Calculated properties

Ge2S3Se in R-3m by LDA (remark: doubtful) -> density of states within about 0.4 eV of the Fermi level 0.218 states/eV per atom
Ru2Al3 in I4/mmm, neutral Al-on-Ru antisite, 25-atom cell by optB88-vdW -> density of states within about 0.4 eV of the Fermi level 0.308 states/eV per atom